ZnMgO2 (R3m), P = 2.5 GPa | PBEsol | lowest optical phonon at the zone centre (negative if imaginary) 113.1 cm⁻¹ | mean lattice thermal conductivity at 300 K 43.76 W/(m K) | lattice thermal conductivity across the c axis at 300 K 49.63 W/(m K) | lattice thermal conductivity along the c axis at 300 K 32.01 W/(m K) | mean lattice thermal conductivity at 300 K with a single isotope of each element 47.97 W/(m K)
Cd2HgMg2S5 (R3m) | PBEsol | lowest optical phonon at the zone centre (negative if imaginary) 25.37 cm⁻¹
Pd2W (Immm) | PET-OMAD-S (machine-learned potential) | lowest optical phonon at the zone centre (negative if imaginary) 121.2 cm⁻¹
Pd3V (Pm-3m), uniaxial strain ∥ [111]: +0.75% | MEAM (force field) (remark: not the ground state) | lowest optical phonon at the zone centre (negative if imaginary) 141.9 cm⁻¹
CuRuZr4 (Cmmm), ε_biax = +1% in the (100) plane | PET-OMAD-S (machine-learned potential) | lowest optical phonon at the zone centre (negative if imaginary) 87.80 cm⁻¹
Co3ZrB (Pm-3m) | r²SCAN | lowest optical phonon at the zone centre (negative if imaginary) 127.6 cm⁻¹
La6Sb3Se2S (C2/m), uniaxial strain ∥ [010]: +1.5% | CHGNet 0.3.0 (machine-learned potential) | lowest optical phonon at the zone centre (negative if imaginary) 31.05 cm⁻¹
Mo4SiCN2 (Pmm2) | PBEsol | lowest optical phonon at the zone centre (negative if imaginary) 151.8 cm⁻¹ | electron-phonon coupling constant λ 0.498 | electrons' mean free path at 300 K 4.889 nm
Lu3HfPd4 (Cm), +1.6% uniaxial strain along [001] | r²SCAN | lowest optical phonon at the zone centre (negative if imaginary) 28.95 cm⁻¹
Mg2SiO4 (I-42d), P = 6 GPa | r²SCAN+D3(BJ)-ATM | lowest optical phonon at the zone centre (negative if imaginary) 169.2 cm⁻¹ | mean electronic relative permittivity 2.692 | long-wavelength refractive index (mean over directions) 1.641 | birefringence (extraordinary less ordinary index) -0.021; vs lab value: Mg2SiO4 (forsterite, Pnma) at ambient pressure: size of the birefringence = 0.035 (at 589 nm, gamma minus alpha); Mg2SiO4 (olivine) at ambient pressure: refractive index = 1.651 (at 589 nm, mean index)
Al2S2BrI (Pmm2) | r²SCAN+D3(BJ) | lowest optical phonon at the zone centre (negative if imaginary) 68.76 cm⁻¹
LaMgGe2 (P4/mmm) | optB88-vdW | lowest optical phonon at the zone centre (negative if imaginary) 81.25 cm⁻¹